{"compound": "a bilayer of WSiGeN4 (N-Si-N-W-N-Ge-N from the bottom) on WSiGeN4 (N-Ge-N-W-N-Si-N from the bottom) midway between AbBcBbA BcCaCcB and AbBcBbA CaAbAaC stacking", "system": "sites lettered from the bottom, anions in capitals", "method": "r2SCAN+rVV10", "remark": "not checked against measurements", "total energy relative to AbBcBbA BcCaCcB stacking [meV per unit cell]": 14.50, "interlayer separation measured between the facing planes of atoms [angstrom]": 3.087}
{"compound": "a bilayer of WSiGeN4 (N-Si-N-W-N-Ge-N from the bottom) on MoSi2N4 in AbBcBbA CaAbAaC stacking", "system": "sites lettered from the bottom, anions in capitals, strained to a common lattice", "method": "r2SCAN+rVV10", "remark": "not checked against measurements", "total energy relative to AbBcBbA BcCaCcB stacking [meV per unit cell]": -0.02, "interlayer separation measured between the facing planes of atoms [angstrom]": 2.987, "out-of-plane potential difference (top minus bottom, in vacuum) [mV]": -703.0, "rigid-layer shear mode frequency [cm^-1]": 17.2, "layer-breathing phonon frequency with the layers treated as rigid [cm^-1]": 30.8, "net electron gain of the top layer from the bottom layer [×10¹² cm⁻²]": 2.94}
{"compound": "bilayer of WSiGeN4 (N-Si-N-W-N-Ge-N from the bottom) on WSi2N4 with its upper layer shifted 1/6 of the cell's long diagonal from AbBcBbA AbBcBbA stacking", "system": "sites lettered from the bottom, anions in capitals, strained to a common lattice, AbBcBbA BcCaCcB is at 1/3", "method": "r2SCAN+rVV10", "remark": "not checked against measurements", "total energy relative to AbBcBbA BcCaCcB stacking [meV per unit cell]": 40.41, "interlayer separation measured between the facing planes of atoms [angstrom]": 3.271, "out-of-plane potential difference (top minus bottom, in vacuum) [mV]": -526.1}